{"compound": "cubic GaAs", "system": "Sn_As defect, defect charge of -1", "method": "r²SCAN", "remark": "such values missed their lab check, which had only other elements; one k-point can split like atoms by about 0.3 eV", "initial-state Ga 2p binding-energy shift from the perfect crystal (mean over 4 atoms 2.5 Å from the defect's centre) [eV]": -0.76}
{"compound": "ZnGaInO4", "space_group": "P2/m", "system": "O_i–H_i center, row-ordered Ga/Zn, charge state +1, at the O site coordinated to 1 Ga (1.94 Å) and 3 In (2.21–2.23 Å)", "method": "r²SCAN", "remark": "such values missed their lab check, which had only other elements", "initial-state Ga 2p binding-energy shift from the perfect crystal (one atom 1.8 Å from the defect's centre) [eV]": 0.59, "initial-state In 3d binding-energy shift from the perfect crystal (one atom 2.6 Å from the defect's centre) [eV]": 0.42, "initial-state Ga 2p binding-energy shift from the perfect crystal (one atom 2.9 Å from the defect's centre) [eV]": 0.60, "initial-state In 3d binding-energy shift from the perfect crystal (one atom 3.0 Å from the defect's centre) [eV]": 0.21, "initial-state In 3d binding-energy shift from the perfect crystal (one atom 3.2 Å from the defect's centre) [eV]": 0.26, "initial-state Zn 2p binding-energy shift from the perfect crystal (one atom 3.2 Å from the defect's centre) [eV]": 0.64}
{"compound": "α-GaN", "system": "F_i–B_Ga center, defect charge of -1", "method": "r²SCAN", "remark": "such values missed their lab check, which had only other elements", "initial-state Ga 2p binding-energy shift from the perfect crystal (mean over 3 atoms 2.3 Å from the defect's centre) [eV]": -0.68, "initial-state Ga 2p binding-energy shift from the perfect crystal (one atom 3.7 Å from the defect's centre) [eV]": -1.03, "initial-state Ga 2p binding-energy shift from the perfect crystal (mean over 3 atoms 4.5 Å from the defect's centre) [eV]": -0.31}
{"compound": "β-Ga2O3", "system": "Al_Ga defect, defect charge 0, Ga site with CN = 6, host d(Ga–O) = 1.94–2.07 Å", "method": "r²SCAN", "remark": "such values missed their lab check, which had only other elements", "initial-state Ga 2p binding-energy shift from the perfect crystal (mean over 2 atoms 3.0 Å from the defect's centre) [eV]": 0.03, "initial-state Ga 2p binding-energy shift from the perfect crystal (mean over 2 atoms 3.1 Å from the defect's centre) [eV]": 0.01, "initial-state Ga 2p binding-energy shift from the perfect crystal (mean over 5 atoms 3.3 Å from the defect's centre) [eV]": 0.00}